| Formula | Symmetry | Functional | Remark | net magnetic moment μ [Bohr magnetons per atom] |
|---|---|---|---|---|
| orthorhombic NdPd3Si2 (neodymium palladium silicide) | Imma | r2SCAN | 4f moments left out; the magnetic order is undecided | 0.05 |
| ZrRh3Zn2 | P-3m1 | r2SCAN | - | 0.00 |
| Ca2BeAsP | Cmc21 | r²SCAN+rVV10 | - | 0.00 |
| monoclinic Ga2AlTe3 (gallium aluminum telluride) | C2/m | r²SCAN+rVV10 | - | 0.00 |
| BaPt5 | P6/mmm | r2SCAN | - | 0.00 |
| monoclinic U3HfN4 (uranium hafnium nitride) | P2/c | r2SCAN | - | 0.66 |
| triclinic Al7CrW12O48 (aluminum chromium tungsten oxide) | P1 | r2SCAN | the magnetic order is undecided | 0.04 |
| monoclinic Hf2TiC2 (hafnium titanium carbide) | C2/m | r2SCAN | - | 0.00 |